{"compound": "Sn–O bond cleavage in Sn(OH)3-OSn(OH)3 (a cluster model of SnO2) by H2O2 in aqueous solution with the reagent's O–O bond left intact", "system": "3 extra explicit H2O, [etchant] = 1 M, incoming ligand coordinates to the metal first", "method": "LC-ωPBE-D3(BJ)/SMD//B3LYP-D4", "remark": "this method missed its lab check; includes the metal's uptake of water; the metal may hold too few waters; forms with a further bridge, which can be much lower, were left out", "relative Gibbs energy of the pre-reactive complex (25 °C, separated reactants as zero) [kJ mol⁻¹]": -72.3, "activation free energy from the separated reactants to the first transition state (Sn–O bond formation) at 25 °C [kJ mol⁻¹]": -33.7, "G(first intermediate) − G(separated reactants) at 25 °C (intermediate with the bond intact and a new non-water group on the metal) [kJ mol⁻¹]": -70.8, "G_rel of the 2nd TS (H transfer, 25 °C, reference: reactants at infinite separation) [kJ mol⁻¹]": -47.8, "relative Gibbs energy ΔG of INT2 (bond uncleaved, incoming non-water group bound to the metal, 25 °C, separated reactants as zero) [kJ mol⁻¹]": -63.7, "Gibbs energy ΔG of the Sn–O bond-breaking transition state TS3 at 25 °C referenced to infinitely separated reactants [kJ mol⁻¹]": -21.5}
{"compound": "the aqueous cleavage of the Sc-O bond of ScF2(H2O)-OSc(OH)2(H2O) (a cluster model of Sc2O3) by acid hydrolysis with H3O⁺", "system": "3 further explicit waters, etchant at 1 mol/L, hydrolysis", "method": "r2SCAN-D4/SMD//B3LYP-D4", "remark": "this method missed its lab check; includes the metal's uptake of water; the metal may hold too few waters; forms with a further bridge, which can be much lower, were left out", "relative Gibbs energy of the pre-reactive complex (25 °C, separated reactants as zero) [kJ mol⁻¹]": -102.2, "activation free energy ΔG‡ for breaking the Sc-O bond at 25 °C (referenced to infinitely separated reactants) [kJ mol⁻¹]": -55.0, "free energy of the product complex with respect to the isolated reactants at 25 °C [kJ mol⁻¹]": -92.5}
{"compound": "Si–Si bond cleavage by water in the presence of aqueous ethylenediamine in the Si model cluster Si(OH)3-SiH3", "system": "plus 3 explicit H2O, etchant conc. 1 M, proceeding associatively", "method": "ωB97M-V/C-PCM//B3LYP-D4", "remark": "this method missed its lab check", "relative Gibbs energy of the pre-reactive complex (25 °C, separated reactants as zero) [kJ mol⁻¹]": -0.6, "relative Gibbs free energy of TS1 (Si-O bond forming and 2 H transfers, 25 °C, separated reactants set to zero) [kJ mol⁻¹]": 44.0, "G(first intermediate, adduct) − G(separated reactants) at 25 °C [kJ mol⁻¹]": 32.4, "ΔG(TS2, Si–Si cleavage) vs. separated reactants at 25 °C [kJ mol⁻¹]": 35.5, "relative free energy of the bond-cleaved second intermediate bearing a new group on its center (25 °C, sum of isolated reactants set to zero) [kJ mol⁻¹]": -3.4, "Gibbs energy at 25 °C of the third reaction intermediate (bond broken, new group bonded to the center) minus that of the separated reactants [kJ mol⁻¹]": 2.1}
{"compound": "aqueous cleavage of the Si-Si bond of SiH(OSiH3)(SiH3)-SiH3 (a cluster model of silicon's native oxide) by F⁻", "system": "plus 3 explicit H2O, etchant conc. 1 M, proceeding associatively", "method": "PBE0-D3(BJ)/SMD//B3LYP-D4", "remark": "this method missed its lab check", "relative Gibbs energy of the pre-reactive complex (25 °C, separated reactants as zero) [kJ mol⁻¹]": 26.6, "G(first intermediate, adduct) − G(separated reactants) at 25 °C [kJ mol⁻¹]": 34.3, "relative free energy of the bond-cleaved second intermediate bearing a new group on its center (25 °C, sum of isolated reactants set to zero) [kJ mol⁻¹]": 68.9, "Gibbs energy at 25 °C of the third reaction intermediate (bond broken, new group bonded to the center) minus that of the separated reactants [kJ mol⁻¹]": 74.7, "TS4 Gibbs energy ΔG referenced to the separate reactants at 25 °C (transfer of hydrogen) [kJ mol⁻¹]": 74.6, "free energy of the product complex with respect to the isolated reactants at 25 °C [kJ mol⁻¹]": -40.6}
{"compound": "aqueous cleavage of the Si-O bond of Si(OSiH3)2(CH3)-OSiH3 (a cluster model of a low-k organosilicate) by water (helped by H2PO4⁻)", "system": "plus 3 explicit H2O, etchant conc. 1 M, proceeding associatively", "method": "LC-ωPBE-D3(BJ)/SMD//B3LYP-D4", "remark": "this method missed its lab check", "relative Gibbs energy of the pre-reactive complex (25 °C, separated reactants as zero) [kJ mol⁻¹]": 22.2, "activation free energy from the separated reactants to the first transition state (Si–O bond formation) at 25 °C [kJ mol⁻¹]": 81.1, "G(first intermediate, adduct) − G(separated reactants) at 25 °C [kJ mol⁻¹]": 73.0, "ΔG(separated reactants → adduct Int2) at 25 °C [kJ mol⁻¹]": 79.8, "G(TS3, Si-O breaking + H transfer) − G(separated reactants) at 25 °C [kJ mol⁻¹]": 80.5, "free energy of the product complex with respect to the isolated reactants at 25 °C [kJ mol⁻¹]": 28.7}
{"compound": "Sc–O hydrolysis (cluster: Sc(OH)2(H2O)-OSc(OH)2(H2O), model for: Sc2O3, reagent and solvent: water)", "system": "extra explicit H2O: 3, medium: pure water, reaction: hydrolysis", "method": "ωB97M-V/C-PCM//B3LYP-D4", "remark": "this method missed its lab check; includes the metal's uptake of water; the metal may hold too few waters; forms with a further bridge, which can be much lower, were left out", "relative Gibbs energy of the pre-reactive complex (25 °C, separated reactants as zero) [kJ mol⁻¹]": -68.5, "activation free energy ΔG‡ for breaking the Sc-O bond at 25 °C (referenced to infinitely separated reactants) [kJ mol⁻¹]": -20.7, "free energy of the product complex with respect to the isolated reactants at 25 °C [kJ mol⁻¹]": -50.8}
{"compound": "aqueous Si-N scission with the HF/H3O⁺ pair as the etchant (Si(NH2)3-NHBH2 cluster for SiBN)", "system": "3 more waters included explicitly, 1 mol dm⁻³ etchant with its components already associated, proceeds associatively", "method": "r2SCAN-D4/SMD//B3LYP-D4", "remark": "this method missed its lab check", "relative Gibbs energy of the pre-reactive complex (25 °C, separated reactants as zero) [kJ mol⁻¹]": -29.9, "activation free energy from the separated reactants to the first transition state (Si–O bond formation) at 25 °C [kJ mol⁻¹]": -20.7, "G(first intermediate, adduct) − G(separated reactants) at 25 °C [kJ mol⁻¹]": -48.5, "ΔG(separated reactants → adduct Int2) at 25 °C [kJ mol⁻¹]": -98.7, "TS3 Gibbs energy vs. free reactants (2 H transfers, 25 °C) [kJ mol⁻¹]": -84.2, "Gibbs free energy of the third intermediate (adduct) relative to the separated reactants at 25 °C [kJ mol⁻¹]": -95.2}
{"compound": "OH⁻-mediated Ge–Si bond scission in the SiGe model cluster GeF3-SiH3 in water", "system": "plus 3 explicit H2O, etchant conc. 1 M, proceeding associatively", "method": "LC-ωPBE-D3(BJ)/SMD//B3LYP-D4", "remark": "this method missed its lab check", "relative Gibbs energy of the pre-reactive complex (25 °C, separated reactants as zero) [kJ mol⁻¹]": 38.8, "free energy of the adduct intermediate relative to the isolated reactants at 25 °C [kJ mol⁻¹]": -64.5, "Gibbs energy of the second transition state relative to the separated reactants (Ge-O forms, Ge-Si breaks and H transfer, 25 °C) [kJ/mol]": 95.9, "free energy of the product complex with respect to the isolated reactants at 25 °C [kJ mol⁻¹]": -90.7}
{"compound": "Si-N bond breaking by H3PO4(aq) in SiCN modeled as a Si(NH2)3-NHCH3 cluster", "system": "plus 3 explicit H2O, etchant conc. 1 M, proceeding associatively", "method": "ωB97M-V/C-PCM//B3LYP-D4", "remark": "this method missed its lab check", "relative Gibbs energy of the pre-reactive complex (25 °C, separated reactants as zero) [kJ mol⁻¹]": -23.3, "Gibbs energy of activation for TS1 measured from the separated reactants (Si-O formation and H transfer, 25 °C) [kJ mol⁻¹]": 7.0, "G(first intermediate, adduct) − G(separated reactants) at 25 °C [kJ mol⁻¹]": -80.9, "G_rel of the 2nd TS (H transfer, 25 °C, reference: reactants at infinite separation) [kJ mol⁻¹]": -44.0, "ΔG(separated reactants → adduct Int2) at 25 °C [kJ mol⁻¹]": -51.3, "G(TS3, Si-O forming) − G(separated reactants) at 25 °C [kJ mol⁻¹]": -28.1}
{"compound": "the aqueous cleavage of the Si-N bond of Si(NHSiH3)2(OH)-NHSiH3 (a cluster model of silicon nitride) by acid hydrolysis with H3O⁺", "system": "3 further explicit waters, etchant at 1 mol/L, associative path", "method": "PBE0-D3(BJ)/SMD//B3LYP-D4", "remark": "this method missed its lab check", "relative Gibbs energy of the pre-reactive complex (25 °C, separated reactants as zero) [kJ mol⁻¹]": 16.5, "activation free energy from the separated reactants to the first transition state (Si–O bond formation) at 25 °C [kJ mol⁻¹]": 54.7, "free energy of the adduct intermediate relative to the isolated reactants at 25 °C [kJ mol⁻¹]": 40.3, "G(TS2) − G(separated reactants) for the Si–N bond-breaking step at 25 °C [kJ mol⁻¹]": 43.2, "free energy of the product complex with respect to the isolated reactants at 25 °C [kJ mol⁻¹]": -29.1}
{"compound": "the aqueous cleavage of the Si-N bond of Si(NH2)3-NHSiH3 (a cluster model of silicon nitride) by water (helped by H2PO4⁻)", "system": "3 further explicit waters, etchant at 1 mol/L, associative path", "method": "PBE0-D3(BJ)/SMD//B3LYP-D4", "remark": "this method missed its lab check", "relative Gibbs energy of the pre-reactive complex (25 °C, separated reactants as zero) [kJ mol⁻¹]": 2.5, "activation free energy from the separated reactants to the first transition state (Si–O bond formation) at 25 °C [kJ mol⁻¹]": 29.9, "G(first intermediate, adduct) − G(separated reactants) at 25 °C [kJ mol⁻¹]": 5.5, "G_rel of the 2nd TS (H transfer, 25 °C, reference: reactants at infinite separation) [kJ mol⁻¹]": 3.3, "ΔG(separated reactants → adduct Int2) at 25 °C [kJ mol⁻¹]": -19.8, "Gibbs free energy change at 25 °C from the isolated reactants to the third transition state (transfer of hydrogen) [kJ mol⁻¹]": -9.0}
{"compound": "Si–C acid hydrolysis by H3O⁺(aq) in SiC or SiCO modeled as a Si(OH)F2-CH2SiH3 cluster", "system": "plus 3 explicit H2O, etchant conc. 1 M, proceeding associatively", "method": "DLPNO-CCSD(T)/CBS//B3LYP-D4 plus ωB97M-V/SMD solvation", "remark": "this method missed its lab check; probably too high, as the hydronium must stay beside the bond", "relative Gibbs energy of the pre-reactive complex (25 °C, separated reactants as zero) [kJ mol⁻¹]": 35.9, "activation free energy from the separated reactants to the first transition state (Si–O bond formation) at 25 °C [kJ mol⁻¹]": 66.3, "ΔG‡ of TS2 for Si–C cleavage with 3 H transfers at 25 °C, measured from the separated reactants [kJ mol⁻¹]": 201.1, "free energy of the product complex with respect to the isolated reactants at 25 °C [kJ mol⁻¹]": -31.5}
{"compound": "aqueous cleavage of the Si-Br bond of Si(SiH3)3-Br (a cluster model of silicon after a halogen's etch) by HO2⁻ (keeping its O-O bond)", "system": "plus 3 explicit H2O, etchant conc. 1 M, proceeding associatively", "method": "LC-ωPBE-D3(BJ)/SMD//B3LYP-D4", "remark": "this method missed its lab check", "relative Gibbs energy of the pre-reactive complex (25 °C, separated reactants as zero) [kJ mol⁻¹]": 35.4, "free energy of the adduct intermediate relative to the isolated reactants at 25 °C [kJ mol⁻¹]": 5.7, "relative Gibbs energy of TS2 (Si-Br cleavage and H transfer, 25 °C, separated reactants = 0) [kJ mol⁻¹]": 11.5, "free energy of the product complex with respect to the isolated reactants at 25 °C [kJ mol⁻¹]": -57.9}
{"compound": "the aqueous cleavage of the Ge-H bond of GeH(GeH3)(OH)-H (a cluster model of germanium) by HF", "system": "3 further explicit waters, etchant at 1 mol/L, direct path with no adduct", "method": "ωB97M-V/SMD//B3LYP-D4", "remark": "this method missed its lab check", "relative Gibbs energy of the pre-reactive complex (25 °C, separated reactants as zero) [kJ mol⁻¹]": 19.3, "relative Gibbs free energy of the TS for Ge–F formation, Ge–H cleavage and 4 H transfers at 25 °C (separated reactants = 0) [kJ mol⁻¹]": 124.6, "free energy of the product complex with respect to the isolated reactants at 25 °C [kJ mol⁻¹]": -14.1}
{"compound": "the aqueous cleavage of the Si-N bond of Si(NHSiH3)2(OH)-NHSiH3 (a cluster model of silicon nitride) by H3PO4 with H3O⁺", "system": "3 further explicit waters, etchant at 1 mol/L, its parts already together, associative path", "method": "LC-ωPBE-D3(BJ)/SMD//B3LYP-D4", "remark": "this method missed its lab check", "relative Gibbs energy of the pre-reactive complex (25 °C, separated reactants as zero) [kJ mol⁻¹]": 4.9, "activation free energy from the separated reactants to the first transition state (Si–O bond formation) at 25 °C [kJ mol⁻¹]": 30.0, "G(first intermediate, adduct) − G(separated reactants) at 25 °C [kJ mol⁻¹]": 5.7, "ΔG(separated reactants → adduct Int2) at 25 °C [kJ mol⁻¹]": -6.5, "G_rel of the 2nd TS (H transfer, 25 °C, reference: reactants at infinite separation) [kJ mol⁻¹]": -8.4, "Gibbs free energy of the third intermediate (adduct) relative to the separated reactants at 25 °C [kJ mol⁻¹]": -17.4}
{"compound": "the aqueous cleavage of the Si-O bond of Si(OH)2-O in the ring Si(OH)2O(SiH2O)2 (a cluster model of strained SiO2) by HF2⁻", "system": "3 further explicit waters, etchant at 1 mol/L, associative path", "method": "ωB97M-V/SMD//B3LYP-D4", "remark": "this method missed its lab check", "relative Gibbs energy of the pre-reactive complex (25 °C, separated reactants as zero) [kJ mol⁻¹]": 14.4, "activation free energy from the separated reactants to the first transition state (Si–F bond formation) at 25 °C [kJ mol⁻¹]": 38.4, "free energy of the adduct intermediate relative to the isolated reactants at 25 °C [kJ mol⁻¹]": 28.0, "relative Gibbs energy of TS2 (Si-O cleavage and H transfer, 25 °C, separated reactants = 0) [kJ mol⁻¹]": 32.3, "free energy of the product complex with respect to the isolated reactants at 25 °C [kJ mol⁻¹]": -5.5}
{"compound": "the aqueous cleavage of the Si-Si bond of Si(OH)3-SiH3 (a cluster model of silicon) by HF with HCl", "system": "3 further explicit waters, etchant at 1 mol/L, its parts already together, associative path", "method": "DLPNO-CCSD(T)/CBS//B3LYP-D4 plus ωB97M-V/SMD solvation", "remark": "this method missed its lab check", "relative Gibbs energy of the pre-reactive complex (25 °C, separated reactants as zero) [kJ mol⁻¹]": 16.0, "Gibbs energy of activation for TS1 measured from the separated reactants (Si-F formation and H transfer, 25 °C) [kJ mol⁻¹]": 64.6, "free energy of the adduct intermediate relative to the isolated reactants at 25 °C [kJ mol⁻¹]": 48.2, "Gibbs free energy of TS2 (Si–Si cleavage with 2 H transfers) relative to the separated reactants at 25 °C [kJ mol⁻¹]": 93.9, "free energy of the product complex with respect to the isolated reactants at 25 °C [kJ mol⁻¹]": -124.3}
{"compound": "the aqueous cleavage of the Ge-O bond of GeF3-OGe(OH)3 (a cluster model of GeO2) by HF", "system": "3 further explicit waters, etchant at 1 mol/L, associative path", "method": "r2SCAN-D4/SMD//B3LYP-D4", "remark": "this method missed its lab check", "relative Gibbs energy of the pre-reactive complex (25 °C, separated reactants as zero) [kJ mol⁻¹]": 12.2, "G(first intermediate, adduct) − G(separated reactants) at 25 °C [kJ mol⁻¹]": -50.2, "ΔG_TS2 relative to the free reactants (Ge-O bond forming, T = 25 °C) [kJ mol⁻¹]": -33.9, "ΔG(separated reactants → adduct Int2) at 25 °C [kJ mol⁻¹]": -55.3, "Gibbs free energy of the third intermediate (adduct) relative to the separated reactants at 25 °C [kJ mol⁻¹]": -61.4, "Gibbs free energy change from the separated reactants to the fourth intermediate (an adduct) at 25 °C [kJ mol⁻¹]": -49.5}
{"compound": "cleavage of the Si–N bond in the silicon nitride model cluster Si(NH2)3-N(SiH3)2 by aqueous OH⁻ in the presence of N(CH3)4⁺", "system": "3 more waters included explicitly, 1 mol dm⁻³ etchant with its components already associated, proceeds associatively", "method": "PBE0-D3(BJ)/SMD//B3LYP-D4", "remark": "this method missed its lab check", "relative Gibbs energy of the pre-reactive complex (25 °C, separated reactants as zero) [kJ mol⁻¹]": 16.9, "activation free energy from the separated reactants to the first transition state (Si–O bond formation) at 25 °C [kJ mol⁻¹]": 53.9, "free energy of the adduct intermediate relative to the isolated reactants at 25 °C [kJ mol⁻¹]": 31.4, "relative Gibbs energy of TS2 (Si-N cleavage and H transfer, 25 °C, separated reactants = 0) [kJ mol⁻¹]": 54.8, "free energy of the product complex with respect to the isolated reactants at 25 °C [kJ mol⁻¹]": -25.4}
{"compound": "Si–O bond cleavage in the low-k organosilicate cluster model Si(CH3)3–OSiH3 by HF2⁻ with NH4⁺ in aqueous solution", "system": "explicit solvation by 3 extra waters, 1 molar etchant in preassociated form, direct channel, not via an adduct", "method": "ωB97M-V/C-PCM//B3LYP-D4", "remark": "this method missed its lab check", "relative Gibbs energy of the pre-reactive complex (25 °C, separated reactants as zero) [kJ mol⁻¹]": 39.2, "free energy of activation (ΔG‡) measured from the separate reactants for Si-O bond rupture accompanied by Si-F bond formation and hydrogen transfer at 25 °C [kJ mol⁻¹]": 87.7, "free energy of the product complex with respect to the isolated reactants at 25 °C [kJ mol⁻¹]": 34.0}
{"compound": "aqueous cleavage of the Si-Si bond of Si(SiH3)(PH2)(OH)-SiH3 (a cluster model of silicon with phosphorus) by HF", "system": "plus 3 explicit H2O, etchant conc. 1 M, proceeding associatively", "method": "LC-ωPBE-D3(BJ)/SMD//B3LYP-D4", "remark": "this method missed its lab check", "relative Gibbs energy of the pre-reactive complex (25 °C, separated reactants as zero) [kJ mol⁻¹]": 23.6, "relative Gibbs free energy of TS1 (Si-F bond forming and 2 H transfers, 25 °C, separated reactants set to zero) [kJ mol⁻¹]": 63.4, "free energy of the adduct intermediate relative to the isolated reactants at 25 °C [kJ mol⁻¹]": 53.4, "Gibbs free energy of TS2 (Si–Si cleavage with 2 H transfers) relative to the separated reactants at 25 °C [kJ mol⁻¹]": 109.8, "free energy of the product complex with respect to the isolated reactants at 25 °C [kJ mol⁻¹]": -78.4}
{"compound": "aqueous reaction between the HF2⁻ anion and GeF3-H that breaks the Ge–H bond", "system": "plus 3 explicit H2O, etchant conc. 1 M, proceeding associatively", "method": "ωB97M-V/C-PCM//B3LYP-D4", "remark": "this method missed its lab check", "relative Gibbs energy of the pre-reactive complex (25 °C, separated reactants as zero) [kJ mol⁻¹]": 38.6, "G(first intermediate, adduct) − G(separated reactants) at 25 °C [kJ mol⁻¹]": -27.7, "Gibbs energy change from the separated reactants to transition state 2 (formation of the Ge–F bond accompanied by hydrogen transfer) at 25 °C [kJ mol⁻¹]": -21.6, "ΔG(separated reactants → adduct Int2) at 25 °C [kJ mol⁻¹]": -23.6, "Gibbs energy of the third transition state relative to the separated reactants (Ge-H breaks and H transfer, 25 °C) [kJ/mol]": 24.2, "free energy of the product complex with respect to the isolated reactants at 25 °C [kJ mol⁻¹]": -90.4}
{"compound": "Ge-Ge bond cleavage by F⁻ in the germanium cluster model GeH(GeH3)F-GeH3 in water", "system": "plus 3 explicit H2O, etchant conc. 1 M, proceeding associatively", "method": "LC-ωPBE-D3(BJ)/SMD//B3LYP-D4", "remark": "this method missed its lab check", "relative Gibbs energy of the pre-reactive complex (25 °C, separated reactants as zero) [kJ mol⁻¹]": 40.6, "G(first intermediate, adduct) − G(separated reactants) at 25 °C [kJ mol⁻¹]": 28.0, "Gibbs free energy change at 25 °C from the isolated reactants to the third transition state (transfer of hydrogen) [kJ mol⁻¹]": 142.4, "free energy of the product complex with respect to the isolated reactants at 25 °C [kJ mol⁻¹]": 21.8}
{"compound": "Si–N bond-breaking step in wet etching of silicon nitride by aqueous HF in the presence of H3O⁺ (SiF-NH at one corner of a Si4(NH)6 cage cluster, H at the others)", "system": "3 more waters included explicitly, 1 mol dm⁻³ etchant with its components already associated, proceeds associatively", "method": "r2SCAN-D4/SMD//B3LYP-D4", "remark": "this method missed its lab check", "relative Gibbs energy of the pre-reactive complex (25 °C, separated reactants as zero) [kJ mol⁻¹]": -14.9, "relative Gibbs free energy of TS1 (Si-F bond forming and 2 H transfers, 25 °C, separated reactants set to zero) [kJ mol⁻¹]": -4.8, "free energy of the adduct intermediate relative to the isolated reactants at 25 °C [kJ mol⁻¹]": -81.4, "free energy of the product complex with respect to the isolated reactants at 25 °C [kJ mol⁻¹]": -164.7}